{"formula": "Sc2ZnO4", "sg": "R3m", "xc": "r2SCAN", "electron effective mass [m₀]": 0.79}